r2SCAN meta-GGA gives Zr2Ru5SiB2 in P4/mbm a shear modulus of 136 GPa, a Young's modulus of 347 GPa, a Poisson ratio of 0.28, a density of 9.38 g/cm³, a hydrostatic bulk modulus of 261 GPa and a universal anisotropy index of 0.16. r2SCAN meta-GGA gives orthorhombic CaInNi₂ in #51 a unscreened plasma energy of free electrons of 4.26 eV, a least unscreened plasma energy over polarisations of 3.83 eV, a lowest plasmon of 11.69 eV, a plasmonic quality −ε1/ε2 at 633 nm of 0.38, a sunlight absorbed by an opaque piece of 37 % and a daylight through a 10 nm film of 30 %. r²SCAN+U+rVV10 gives triclinic Br₅HgMn in #2 a formation energy of -0.69 eV per atom. HSE06 hybrid DFT predicts that trigonal AgAlCdF₆ in #163 has a theoretical band gap of 4.07 eV. r2SCAN meta-GGA predicts that the 119Sn Mössbauer effect in orthorhombic MgPdSn in #62 has an isomer shift against CaSnO3 or SnO2 (Sn) of 1.85 mm/s, a quadrupole splitting (Sn) of -1.11 mm/s, a field gradient Vzz (Sn) of 13.2 ×10²¹ V/m² and a field gradient's asymmetry (Sn) of 0.28. r2SCAN meta-GGA gives G-phase Al₁₆Ni₇Zr₆ (remark: metallic, and in good metals electrons carry most of the heat) a bulk over shear modulus of 1.41, a longitudinal sound speed of 7.20 km/s, a transverse sound speed of 4.35 km/s, a mean sound speed of 4.81 km/s, a Debye temperature of 581 K and a minimum lattice thermal conductivity of 1.5 W/(m K). r²SCAN+rVV10 gives monoclinic B₂H₆ in #14 an energy above hull of 14 meV/atom, a cohesive energy of 3.37 eV/atom and a density of 0.66 g/cm³. Experiment gives B2H6 (phase not stated) a density of 0.577 g/cm³ (90 K, solid diborane). r2SCAN meta-GGA gives cubic Cs₂F₆Pt in #225 an electrons per atom (filled shells, Cs 5p) of 6.0, a band centre from the valence band top (filled shells, Cs 5p) of -5.61 eV, an electrons per atom (filled shells, Pt 5d) of 7.4, a band centre from the valence band top (filled shells, Pt 5d) of -3.04 eV, an electrons per atom (filled shells, F 2p) of 5.6 and a band centre from the valence band top (filled shells, F 2p) of -3.14 eV. r²SCAN+rVV10 predicts that cubic AgAuCl₆Cs₂ in #225 has a field gradient Vzz (Cs) of 0.00 ×10²¹ V/m², a field gradient Vzz (Ag) of 0.00 ×10²¹ V/m², a field gradient Vzz (Au) of 0.00 ×10²¹ V/m², a field gradient Vzz (Cl) of 23.0 ×10²¹ V/m², a field gradient's asymmetry (Cl) of 0.00 and a quadrupole coupling size (Cl) of 45.5 MHz. r²SCAN+rVV10 predicts that HfZrSe6 in Pm has a hole mass (along b) of 0.27 m_e, a hole mass (along a) of 2.1 m_e and a hole mass (normal to the ab plane) of 3.0 m_e. r²SCAN+rVV10 predicts that Cs6HCl3F2 in C2/m has a distance to the next valence band of 1.95 eV. r²SCAN shifted to the HSE06 gap gives trigonal Ba₃Lu₂MoO₉ in #164 an onset of direct absorption at 1 per μm of 3.22 eV, a theoretical onset above band gap of 0.13 eV, an onset of direct absorption at 10 per μm of 3.91 eV, a direct absorption at 589 nm of 0.00 per μm and an efficiency of an ideal solar cell 0.5 μm thick by direct absorption of 2.7 %.